First-principles data

When complex of one oxygen vacancy and 2 hydrogen atoms near the a-HfO$_{2}$/a-Al$_{2}$O$_{3}$ interface (0.1 Å from interface 1 on the amorphous Al$_{2}$O$_{3}$ side) is calculated with HISS (remark: one site in one model; a metastable level in HSE06; includes a wider rearrangement of the stack; the same calculation in HSE06 missed its lab check), the Fermi level above the amorphous HfO$_{2}$ VBM at which charge states +2 and +1 have equal formation energy is 5.96 eV and the Fermi level above the amorphous HfO$_{2}$ VBM at which charge states +1 and 0 have equal formation energy is 2.77 eV.